Computed values

- AgBSe2, slab model of the (110) surface, ~8 Å thick, indexed on the ordered crystal's axes, outermost Se replaced by Te: HSE06 calculated smallest valence-to-conduction band gap at the same k-point 2.145 eV
- CuInS2 in Pnma, (100) facet, 6.4-Å-thick slab: HSE06 calculated smallest valence-to-conduction band gap at the same k-point 2.252 eV; vs experiment: bulk CuInS2 (tetragonal, I-42d): band gap = 1.5 eV (direct)
- GaIO6Pb in P312, (11-20) facet, 7.8-Å-thick slab: HSE06 calculated smallest valence-to-conduction band gap at the same k-point 3.543 eV
- CF2N2Sr2 in P-3m1, (11-20) facet, 6.0-Å-thick slab: HSE06 calculated smallest valence-to-conduction band gap at the same k-point 3.475 eV